Simulation summary

slab model of the orthorhombic Pca21 Hf0.5Zr0.5O2 (001) surface (free-standing, 6 cation layers), c as polar axis, alternating Hf and Zr planes, 1×2 cell, positive face terminated by 2 OH⁻ and negative face by 2 H⁺, 1 Ca for Hf with 1 O vacancy per cell of 53 Å², dopants in the outermost cation layer on the negative side | r²SCAN+rVV10 (remark: this method missed its lab check; includes a rearrangement of a face with the dopants in the middle) | E_seg of Ca from mid-film, negative = favorable: -1.118 eV per Ca